Simulation summary

When a N vacancy defect in BaSi$_6$ON$_8$ (Imm2, No. 44) (site 4c at 0.23 0 0.44) is calculated with DFT-HSE06, the charge-state transition level (+1/0) referenced to the VBM is 3.71 eV, the charge-state transition level (+1/0) under the CBM is 1.91 eV, the charge-state transition level (0/-1) referenced to the VBM is 3.72 eV, the charge-state transition level (0/-1) under the CBM is 1.90 eV, the charge-state transition level (-1/-2) referenced to the VBM is 4.90 eV and the charge-state transition level (-1/-2) under the CBM is 0.72 eV.
When Ca substituting for Si in 4H-carborundum (P6$_3$mc, No. 186) (site 2a at 0 0 0) is calculated with DFT-HSE06, the charge-state transition level (+1/0) referenced to the VBM is 0.60 eV, the charge-state transition level (+1/0) under the CBM is 2.54 eV, the charge-state transition level (0/-1) referenced to the VBM is 1.02 eV, the charge-state transition level (0/-1) under the CBM is 2.12 eV, the charge-state transition level (-1/-2) referenced to the VBM is 1.61 eV and the charge-state transition level (-1/-2) under the CBM is 1.54 eV.
We ran DFT-HSE06 on S substituting for O in c-diindium trioxide (remark: the host may rearrange around S_O(+4); S_O(+4) may not be converged) and found that its charge-state transition level (+4/+2) referenced to the VBM is 0.81 eV and its charge-state transition level (+4/+2) under the CBM is 1.79 eV.
When an O vacancy defect in erbium pyrogermanate (Er$_2$Ge$_2$O$_7$) (site 8b at 0.03 0.08 0.87) is calculated with r2SCAN with HSE06 band edges (remark: further charges may be stable; 4f levels left out), the charge-state transition level (+2/0) referenced to the VBM is 2.76 eV and the charge-state transition level (+2/0) under the CBM is 3.01 eV.
We ran DFT-HSE06 on Mg substituting for Al in grossite monocalcium dialuminate (site 8f at 0.12 0.44 0.74) (remark: further charges may be stable) and found that its charge-state transition level (0/-1) referenced to the VBM is 1.03 eV and its charge-state transition level (0/-1) under the CBM is 4.80 eV.
We ran r2SCAN+rVV10 with HSE06 band edges on Fe substituting for Si in Si$_2$Se$_3$S (Cm, No. 8) (remark: further charges may be stable) and found that its charge-state transition level (+1/0) referenced to the VBM is 0.13 eV, its charge-state transition level (+1/0) under the CBM is 2.76 eV, its charge-state transition level (0/-1) referenced to the VBM is 1.07 eV and its charge-state transition level (0/-1) under the CBM is 1.82 eV.
When Zr substituting for Sc in yttrium orthoscandate (Ibca, No. 73) (site 8c at 0.46 0 0.25) is calculated with r2SCAN with HSE06 band edges, the charge-state transition level (-1/-2) referenced to the VBM is 5.33 eV, the charge-state transition level (-1/-2) under the CBM is 0.29 eV, the charge-state transition level (-2/-3) referenced to the VBM is 5.51 eV and the charge-state transition level (-2/-3) under the CBM is 0.10 eV.
We ran r2SCAN with HSE06 band edges on antisite In on the Ba sublattice in double perovskite barium indium tantalate (remark: further charges may be stable) and found that its charge-state transition level (+1/-1) referenced to the VBM is 2.44 eV, its charge-state transition level (+1/-1) under the CBM is 3.44 eV, its charge-state transition level (-1/-3) referenced to the VBM is 5.20 eV and its charge-state transition level (-1/-3) under the CBM is 0.68 eV.